DFT results

According to r2SCAN+rVV10, the reaction O-H* + InMe3 → O-InMe2* + CH4 (first ligand exchange) on hydroxylated anatase TiO2(001), with 4.7 terminal OH per nm² (1.28 nm² cell) (remark: other bonds change too) has a product-state bond length of the newly formed In–O bond of 2.23 Å.
At the r2SCAN+rVV10 level, the reaction O-In(NMe2)2* + H2O → O-In(NMe2)(OH)* + HNMe2 (co-reactant's ligand exchange; following O-H* + In(NMe2)3 → O-In(NMe2)2* + HNMe2; the grafted In is bonded to one O and one OH of the surface) on amorphous InGaZnO4 surface with an OH density of 6.9 nm⁻² (surface cell area 1.16 nm²) (remark: one patch of a glass that a learned potential made) shows a product-state bond length of the newly formed In–O bond of 2.09 Å and a product-state bond length of the newly formed H–O bond of 0.97 Å.
According to r2SCAN+rVV10, the reaction O-H* + InCl3 → O-InCl2* + HCl (first ligand exchange) on hydroxylated rutile SnO2(110), with 4.7 terminal OH and 4.7 bridging OH per nm² (1.29 nm² cell) (remark: other bonds change too; sensitive to the slab's thickness) has a product-state bond length of the newly formed In–O bond of 2.09 Å.